Computed values

Compound	Symmetry	Case	Theory	Density of states N(E) averaged over approximately E$_F$ ± 0.2 eV [states/eV per atom]
YScCTe	P6$_3$mc	on the lattice of YScCSe	HSE06 hybrid DFT	0.100
BaCaNb2O6	Fm-3m	at 7.5 GPa	DFT-LDA	0.214